Simulation summary

SiO₂/Si₀.₇₅Ge₀.₂₅(001) strained to Si, Si dangling bond (backed by two Si and one Ge, a model of the Pb1 centre) near the interface, 1.0 Å into the Si0.75Ge0.25 from interface 1, total charge 0, reaction: Si-H + HF → Si-F + H2 by HSE06 (remark: one path at one site in one model; the reactants have a lower arrangement; not checked against measurements) => ΔEIS relative to a lone neutral passivated DB and HF gas 0.08 eV
Ge dangling bond with three Ge back-bonds in the near-interface region of Ge(001) covered by GeO₂, 0.9 Å into the Ge from interface 1, total charge 0, reaction: Ge-H + HF → Ge-F + H2 by r²SCAN+rVV10 (remark: one path at one site in one model; not checked against measurements) => ΔEIS relative to a lone neutral passivated DB and HF gas -0.42 eV, TS energy vs. isolated neutral passivated site + HF(g) 1.28 eV, final-state energy relative to the isolated neutral passivated site and gas-phase HF -0.12 eV, asymptotic reaction energy (separated reactants to separated products) -0.10 eV